First-principles data

| Compound | Space group | Theory | Formation energy [eV/atom] |
|---|---|---|---|
| iron titanium tantalum oxide (FeTiTaO6) | P-421m, tetragonal | DFT-PBE | -2.44 |